wurtzite gallium nitride, Ti atom occupying a Ga lattice site, charge 0, spin 1/2, about Cs symmetry, nucleus: Ga with 4 N at 1.94 to 1.96 Å, 3.16 Å from the atom with the most spin, mean of 2 alike by PBEsol on HSE06 geometries (remark: the isotropic part lacks core polarization) => A_iso(⁶⁹Ga) 67.5 MHz, ⁶⁹Ga anisotropic hyperfine parameter b (A∥ = a + 2b) 1.28 MHz